With PBEsol, we obtain for a neutral Ti vacancy defect (site 2 of 2) in PbHgTi4C2 (P-6m2) (32-atom cell) a density of electronic states g(E) within roughly 0.4 eV on either side of the Fermi level of 0.530 states/eV per atom. With HSE06@PBE, we obtain for a sheet of Hf2ZrS3Se3 (Cm) (3 layers) an electron affinity χ of 4.76 eV. Calculations on Al2AsP (P3m1) with LDA yield a cell length a of 3.919 Å and a unit-cell parameter c of 19.20 Å. Calculations on the (001) surface of rock-salt TiN (Fm-3m) (6.4 Å film) with PBE yield a specific surface energy of 1.21 J/m^2.